Computed values

GFN1-xTB (tight binding) run on MoSSe (P-6m2), uniaxially strained by -1.5% along [11-20], zero transverse strain finished: electron effective mass m* = 0.82 m_e
GLLB-SC run on zinc-blende AlAs (F-43m), +1% biaxial strain in the (001) plane, other dimensions held (remark: doubtful: the result may have an error that comes from the set-up or the analysis) finished: electron effective mass m* = 0.35 m_e; vs experimental value: unstrained AlAs (zincblende, F-43m): electron mass 0.35 m_e (X minimum)
DFT (LDA) run on lithium scandium tetrafluoride (LiScF₄) (R-3m) (remark: doubtful) finished: electron effective mass m* = 6.74 m_e
DFT-r2SCAN run on NaLiS₂ (P6₃/mmc), biaxially strained by +2.25% in the (0001) plane, cell otherwise fixed finished: electron effective mass m* = 0.45 m_e
DFT-r2SCAN run on Tl3GeF7 (P4/mbm), -1.6% biaxial strain in the (001) plane finished: electron effective mass m* = 0.51 m_e
DFT-PBE run on cubic caesium antimonide, uniaxially strained by -3% along [110], zero transverse strain finished: electron effective mass m* = 0.16 m_e
DFT-PBEsol run on Sn₃SiC₄ (P-43m), (001) in-plane biaxial strain of +1.6% finished: electron effective mass m* = 0.38 m_e
DFT-PBEsol run on YLuAl2O6 (P-3m1), +1% biaxial strain in the (10-10) plane finished: electron effective mass m* = 0.38 m_e
DFT-PBEsol run on Pb₄MgSnTe₆ (P-3m1) (remark: doubtful) finished: electron effective mass m* = 0.19 m_e
DFT-PBEsol run on ZrNBr, sheet, +2% biaxial strain in its plane finished: electron effective mass m* = 0.61 m_e
WC run on Al₂AsSb (P3m1) finished: electron effective mass m* = 0.10 m_e
DFT-PBE run on BiGe2SbTe5 (P3m1) finished: electron effective mass m* = 0.10 m_e
DFT-PBE run on Ge3Si7 (Cm) (remark: doubtful) finished: electron effective mass m* = 0.27 m_e
DFT-PBEsol run on Rb₃CuO₂ (P2₁/c), [100]–[010] shear strain: +6.75% finished: electron effective mass m* = 0.71 m_e
DFT-PBE run on SnSiO₄ (I-4) finished: electron effective mass m* = 0.62 m_e
DFT-PBE run on Zr2S3Se (P3m1) finished: electron effective mass m* = 0.56 m_e
DFT-PBE run on Sr2GaTaO6 (I4/m), -1% biaxial strain in the (001) plane finished: electron effective mass m* = 1.41 m_e
DFT-PBEsol run on YAl₇N₈ (Cmmm) (remark: doubtful) finished: electron effective mass m* = 0.40 m_e
DFT-PBE run on HfSiO4 (I41/amd) (remark: doubtful) finished: electron effective mass m* = 2.90 m_e
BLYP run on BaAl2SnO6 (R3) finished: electron effective mass m* = 0.33 m_e
optB86b-vdW run on Al3P2As (Cm) (remark: doubtful) finished: electron effective mass m* = 0.32 m_e
DFT-r2SCAN run on Cd₂HgF₆ (P-3m1), (0001) in-plane biaxial strain of +1.5% finished: electron effective mass m* = 0.42 m_e
DFT (LDA) run on Pb₂SnTiO₆ (P4/mmm) finished: electron effective mass m* = 0.68 m_e
rSCAN run on BiAs₃Se₃Te₃, free-standing 2D crystal (remark: doubtful) finished: electron effective mass m* = 0.13 m_e
r²SCAN+rVV10 run on Sc₂TaVO₈ (I-4) finished: electron effective mass m* = 3.42 m_e
DFT-r2SCAN run on Pb₆Se₅Te (P-6m2) finished: electron effective mass m* = 0.25 m_e
DFT-PBE run on silicon dioxide (SiO₂) (Fd-3m) finished: electron effective mass m* = 0.59 m_e; vs experimental value: SiO2 (amorphous): electron mass 0.5 m_e (film, tunnelling effective mass, thermally grown thin oxide, Fowler-Nordheim tunnelling)
PW91 run on tin(IV) nitride (Sn₃N₄) (P31c) finished: electron effective mass m* = 0.10 m_e
DFT (LDA) run on K₂TaNbO₆ (R3m), (0001) in-plane biaxial strain of -2.25% (remark: doubtful) finished: electron effective mass m* = 0.44 m_e
DFT-r2SCAN run on ScLuO₃ (R32) (remark: doubtful) finished: electron effective mass m* = 3.56 m_e
GLLB-SC run on SnGe7S2Se6 (Pm) finished: electron effective mass m* = 0.26 m_e
DFT-PBE run on In₂GaAlN₄ (P3m1), (0001) in-plane biaxial strain of -1% finished: electron effective mass m* = 0.10 m_e